Simulation summary

## zinc-blende InP in F-43m, Be on In's site next to S on P's site, charge 0, atom: S with 1 Be at 2.36 Å and 3 In at 2.64 Å, part of the defect
HSE06 ΔSCF on r2SCAN geometries results
remark: such values missed their lab check, which had only other elements; one k-point can split like atoms by about 0.3 eV
ΔEB(S 2p) relative to S_P (q = +1): -0.31 eV

## a-HfO2-coated WS2 monolayer, S atom (bonded to 3 W at 2.37 Å; 3.2 Å from the defect's centre; 1.4 Å into the monolayer WS2 from the other interface) at an S vacancy (charge 0; 1.5 Å into the monolayer WS2 from the interface) in a stack
HSE06 ΔSCF on HSE06+D3(BJ) geometries results
remark: atoms' shifts narrowly missed their lab check; one small model of the interface
S 2p core-level shift from the average line within undefected single-layer WS2: -0.13 eV

## CuAu-type InGaAs2, sulfur–vacancy complex (S_As–V_In), In and Ga in alternate (001) planes (the real alloy is mostly random), charge -2, atom: S with 2 Ga at 2.39 Å and 1 In at 2.58 Å, part of the defect
PBEsol ΔSCF on r2SCAN geometries results
remark: such values missed their lab check, which had only other elements; one k-point can split like atoms by about 0.3 eV
ΔEB(S 2p) relative to S_As (q = +1): -1.00 eV

## cubic zinc(II) sulfide, hydrogen–hydrogen complex (H_i–H_i), charge 0, atom: S with 4 Zn at 2.32 to 2.37 Å, 2.8 Å from the defect
r2SCAN ΔSCF results
remark: such values missed their lab check, which had only other elements
S 2p BE shift vs. pristine crystal: -0.10 eV
initial-state contribution to the S 2p core-level shift relative to the perfect crystal: -0.08 eV
final-state relaxation contribution to the S 2p BE shift from the perfect-lattice value: -0.02 eV